First-principles data

1. Pb3Hg2S4Te (space group R3m): HSE06 (remark: doubtful: it includes the strain energy of another functional's geometry) ΔHf -0.29 eV/atom
2. ordered K0.5Na0.5SrCl3 (space group R3): PBEsol B0 22 GPa